## CuAu-ordered Ga2SbAs in P-4m2, No. 115
DFT (r2SCAN) results
volume: 25.7 Å³ per atom

## In2AlNSb2 in P3m1, (11-20) surface, 4.1 Å film
optB88-vdW results
remark: doubtful: it includes the strain energy of another functional's geometry
surface energy: 0.29 J/m²

## Al2AsSb in P-4m2, No. 115, V_Sb^0, 32-site supercell, all Δμ = 0 relative to the elemental phases
DFT (LDA) results
remark: doubtful: it includes the strain energy of another functional's geometry
formation energy: 3.45 eV

## InGaP2 in Pmn2_1, No. 31, (100) facet, thickness t = 8.0 Å
DFT (PBEsol) results
ionization potential: 5.31 eV

## FeSi-type RuSi, (001) facet, thickness t = 7.0 Å
RPBE results
work function: 4.57 eV

## Sc5InN6 in C2/m, No. 12, (100) facet, thickness t = 14.4 Å
DFT (PBE) results
mean distance to the nearest neighbour: 2.181 Å
distance between the film's outermost nuclei: 12.94 Å
shortest distance between two atoms: 2.119 Å

## FeOCl in Pmmn, sheet, 2 layers
LDA+U results
remark: not the ground state
electron affinity: 6.36 eV

## WSiC2 in P6_3mc, No. 186, Bi_Si, 25% Bi doping
rSCAN results
density of states within about 0.4 eV of the Fermi level: 0.313 states/eV per atom

## PbTiO3 in Pm, Ga substituting for Pb, 1 in 6
DFT (LDA) results
largest spin moment on one atom: 0.671 μB

## TiN, (001) facet, thickness t = 14.6 Å
DFT (LDA) results
work function: 3.21 eV
experiment: TiN (Fm-3m): work function 4.7 eV

## Ba3Al2Si2 in Immm, No. 71, (100) facet, thickness t = 4.3 Å
r²SCAN+rVV10 results
remark: doubtful: it includes the strain energy of another functional's geometry
surface energy: 0.80 J/m²

## rutile VO2 in P42/mnm, (100) surface, 11.3 Å film
DFT (LDA) results
surface energy: 0.99 J/m²

## InLiO in Cmmm, No. 65, Mg_In, 1 in every 8, with -0.8% equibiaxial strain parallel to (110) in the ordered crystal's frame
DFT (PBEsol) results
density of states within about 0.4 eV of the Fermi level: 0.169 states/eV per atom

## CdZnSe2 in Pmc2_1, No. 26, V_Se^0 (site 2 of 2), 32-site supercell, all Δμ = 0 relative to the elemental phases
SevenNet-0+D3(BJ) (machine-learned potential) results
formation energy: 2.83 eV

## In2AsSb in R-3m, No. 166
DFT (PBE) results
lattice constant a: 4.125 Å
lattice constant c: 21.49 Å

## ZrAsPS6 in Pm, No. 6
DFT (PBEsol) results
calculated band gap: 1.10 eV

## MoReS2Se2 in Cm, No. 8, two-dimensional (2D) nanosheet, layer count 1
rev-vdW-DF2 results
remark: doubtful: it includes the strain energy of another functional's geometry
formation energy: -0.48 eV per atom

## SnSiO4 in P21, Ge substituting for Sn, 1 in 6
HSE06@PBE results
calculated widest gap near the Fermi level: 5.094 eV
calculated gap between filled and empty levels: 5.094 eV

## PbSb2O6-type CaSb2O6 in P-31m, (11-20) surface, 7.9 Å film
HSE06@PBE results
calculated smallest direct gap: 3.429 eV

## HgZn5Te6 in Cm, No. 8, (010) facet, thickness t = 19.5 Å
DFT (r2SCAN) results
mean distance to the nearest neighbour: 2.640 Å
distance between the film's outermost nuclei: 18.35 Å
shortest distance between two atoms: 2.586 Å

## Mo3ReS5Te2Se in Pm, No. 6
rev-vdW-DF2 results
volume: 19.9 Å³ per atom

## wurtzite H4NF, Si_N, sublattice concentration 1/6
DFT (LDA) results
lattice constant a: 4.406 Å
lattice constant c: 7.448 Å
mean distance from the doped site to its 4 nearest neighbours: 1.569 Å
change in volume per atom: 9.010 %

## KMgBi in P4/nmm, (100) surface, 9.7 Å film
HSE06@PBE results
ionization potential: 3.70 eV

## Pd3Ni in C2/c, No. 15, (001) facet, thickness t = 6.6 Å
DFT (r2SCAN) results
remark: doubtful: it includes the strain energy of another functional's geometry
surface energy: 1.54 J/m²